[LDA] RbNa4I5 in C2/m, (100) surface, 13.4 Å film: VBM depth below vacuum = 5.8 eV
[SCAN] AcOH in F-43m, (110) surface, 8.3 Å film: VBM depth below vacuum = 4.4 eV
[PBEsol+D3] rhombohedral SiSbSe₃ in R3̄, nanosheet, 1 monolayer: VBM depth below vacuum = 5.2 eV
[SCAN+rVV10] tetragonal Cd₅SSe₄(100) slab in I4̄m2, 4.3 Å thick film: VBM depth below vacuum = 6.0 eV
[HSE06] trigonal lutetium oxyselenide (Lu₂O₂Se) in P3̄m1, (112̄0) surface plane, 7.4 Å thick film: VBM depth below vacuum = 5.0 eV
[HSE06] Li2O in Fm-3m, (110) surface, 11.3 Å film: VBM depth below vacuum = 5.9 eV
[LDA] orthorhombic Cd₅S₃Te₂(100) slab in Imm2, 4.3 Å thick film: VBM depth below vacuum = 5.9 eV
[r2SCAN+D3(BJ)+SOC] monoclinic BaWN₃(010) slab in C2/m, 3.9 Å thick film: VBM depth below vacuum = 2.8 eV
[LDA] SnGeO3 in R-3, sheet, 2 layers: VBM depth below vacuum = 5.3 eV
[PBEsol+D3] triclinic LiCN₄H₂O in P1̄, nanosheet, 2-layer-thick film: VBM depth below vacuum = 5.7 eV
[PBEsol+D3] monoclinic BaCF(010) slab in C2/m, 4.3 Å thick film: VBM depth below vacuum = 4.0 eV
[PBEsol] monoclinic CuIrS₂(001) slab in C2/m, 12.2 Å thick film: VBM depth below vacuum = 5.0 eV
[HSE06] orthorhombic Ni₄ZnO₅(001) slab in Immm, 7.3 Å thick film (remark: not the ground state): VBM depth below vacuum = 4.8 eV
[MS0] MgPb6S7 in C2/m, (100) surface, 12.9 Å film: VBM depth below vacuum = 4.6 eV
[PBEsol] trigonal CsGeBiBr₆(112̄0) slab in P312, 7.3 Å thick film: VBM depth below vacuum = 6.5 eV
[TASK] MgSeO3 in Pnma, (100) surface, 5.9 Å film: VBM depth below vacuum = 6.8 eV
[PBEsol] trigonal Cd₆SSe₅(101̄0) slab in P31m, 12.8 Å thick film: VBM depth below vacuum = 5.8 eV
[HSE06] orthorhombic TiSnS₄(110) slab in Imma, 10.0 Å thick film: VBM depth below vacuum = 6.8 eV
[r2SCAN+rVV10] orthorhombic tellurium dioxide (TeO₂) in Fdd2, (100) surface plane, 9.7 Å thick film: VBM depth below vacuum = 6.5 eV
[r2SCAN+D3(BJ)] BiSeBr in P63mc, sheet, 3 layers (remark: doubtful): VBM depth below vacuum = 6.8 eV
[SCAN+rVV10] rhombohedral NaDySe₂(112̄0) slab in R3̄m, 4.1 Å thick film: VBM depth below vacuum = 5.7 eV
[PBEsol] rhombohedral lutetium(III) telluride (Lu₂Te₃) in R3̄, (112̄0) surface plane, 11.0 Å thick film: VBM depth below vacuum = 5.5 eV
[BLYP] γ-copper(I) iodide(110) slab in F4̄3m, 12.6 Å thick film: VBM depth below vacuum = 4.5 eV [measured: CuI (F-43m): ionisation energy = 5.2 eV]
[r2SCAN] monoclinic KGeF₂Cl(010) slab in P2₁/m, 8.8 Å thick film: VBM depth below vacuum = 6.3 eV